Simulation summary

Formula, Symmetry, System, Theory, CBM depth below vacuum [eV]
GaCd2AgTe4, I-42m, "(001) surface, terminated by a half layer of Cd over 2 Te, from the bulk band edges", DFT-HSE06, 3.9
RhPS, Pca2_1, "(001) surface, terminated by S over Rh, from the bulk band edges", DFT-r2SCAN, 4.1